First-principles data

compound; symmetry; case; functional; result
Ti3Mo3Re; Pnma, No. 62; -; r2SCAN; average volume per atom 15.5 Å^3/atom
CaBi2MgCdI2Br10; C2, No. 5; Bi-site Pb (PbBi); the study of a defect (r²SCAN+rVV10, along one configuration coordinate); "room-temperature linewidth of the acceptor emission band 0.39 eV; Huang-Rhys factor of the defect 31.3"
CaZn(CO3)2; P-4n2; -; r2SCAN; "modulus of rigidity (G) 27 GPa; Young's modulus (Y) 72 GPa"
Sr5NiBi2; Pbam, No. 55; -; r²SCAN+rVV10; total magnetic moment per atom 0.00 Bohr magnetons per atom